{"formula": "tetragonal Sr2La4Bi3O2", "sg": "No. 139", "xc": "r2SCAN+rVV10", "reflectivity at 450 nm [%]": 39, "reflectivity at 550 nm [%]": 33, "reflectivity at 633 nm [%]": 26, "reflectivity at 650 nm [%]": 25}